According to GGA-PBEsol, Ag2InO4 in I41/a has a density of electronic states g(E) within roughly 0.4 eV on either side of the Fermi level of 0.468 states/eV per atom, a GH of 32.59 GPa, a Young's modulus E in the Hill approximation of 90.94 GPa, a single-crystal elastic constant C11 of 215.5 GPa, a single-crystal elastic constant C12 of 129.9 GPa and a single-crystal elastic constant C13 of 102.3 GPa.
According to r2SCAN+rVV10, AgCuSb in F-43m, cubic has a density of electronic states g(E) within roughly 0.4 eV on either side of the Fermi level of 0.364 states/eV per atom.
At the GGA-PBEsol level, HfZnIn₂ in C2/m, monoclinic shows a density of electronic states g(E) within roughly 0.4 eV on either side of the Fermi level of 0.324 states/eV per atom.
At the BEEF-vdW level, VAg₄ in Fmmm, orthorhombic (remark: doubtful: a missing or small moment may come from starting with too little spin, or none) shows a density of electronic states g(E) within roughly 0.4 eV on either side of the Fermi level of 0.812 states/eV per atom.
According to LDA, ZrSi5C4Ge2 in P3m1 has a density of electronic states g(E) within roughly 0.4 eV on either side of the Fermi level of 0.264 states/eV per atom.
At the GGA-PBEsol level, SrRu₂GaAs in I4mm, tetragonal (remark: doubtful: it relaxed to a cell whose proportions differ from the given one's by over 8%) shows a density of electronic states g(E) within roughly 0.4 eV on either side of the Fermi level of 0.507 states/eV per atom and a largest normal-mode wavenumber at the simulation cell's Brillouin-zone center of 284.7 cm-1.
At the WC+SOC level, Ge₂Nb₄GaSiSb₄ in I-42m, tetragonal shows a density of electronic states g(E) within roughly 0.4 eV on either side of the Fermi level of 0.284 states/eV per atom.
At the rev-vdW-DF2 level, MnAl₂ in P4/mmm, tetragonal (remark: doubtful: the cell isn't fully relaxed) shows a density of electronic states g(E) within roughly 0.4 eV on either side of the Fermi level of 0.680 states/eV per atom, a spin polarization near EF of 13.80 % and a max. atomic spin moment ms of 1.200 Bohr magnetons.
According to HSE, Ir₂Co₄AlGa₅ in I4/mmm, tetragonal has a density of electronic states g(E) within roughly 0.4 eV on either side of the Fermi level of 0.290 states/eV per atom, a spin polarization near EF of -29.79 % and a max. atomic spin moment ms of 1.312 Bohr magnetons.
At the GGA-PBEsol level, MoW2RuCN in Imm2 shows a density of electronic states g(E) within roughly 0.4 eV on either side of the Fermi level of 0.581 states/eV per atom, a largest normal-mode wavenumber at the simulation cell's Brillouin-zone center of 762.0 cm-1 and an enthalpy of mixing ΔH_mix from the Imm2 end members Mo₃RuCN and W₃RuCN of -16.31 meV/atom.
At the r²SCAN level, Pd₂InF₈ in C2/m, monoclinic (+1% strain applied along the [010] axis) shows a density of electronic states g(E) within roughly 0.4 eV on either side of the Fermi level of 0.222 states/eV per atom, a strain-induced change in total energy of 0.440 meV/atom and a uniaxial stress (tension positive) of 1.272 GPa.
At the N12 level, CoPt5Ni2 in I4/mmm shows a density of electronic states g(E) within roughly 0.4 eV on either side of the Fermi level of 1.396 states/eV per atom, a spin polarization near EF of -44.12 %, a max. atomic spin moment ms of 1.912 Bohr magnetons and an enthalpy of mixing ΔH_mix from the Pm-3m end members Co₃Ni and Pt₃Ni of -4.616 meV/atom.